* a free-standing (101) film of 8 cation layers cut from polar orthorhombic (Pca21) HfO2, polar axis c, with 1 H2O taken up on each face and 1 × (H⁺ taken off on the positive face and H⁺ added on the negative face) per 36 Å² cell: r2SCAN+rVV10 (remark: not checked against measurements) mean bond length in cation layer 7 (counted from the polarization's positive face) 2.135 Å, mean bond length in cation layer 8 (counted from the polarization's positive face) 2.088 Å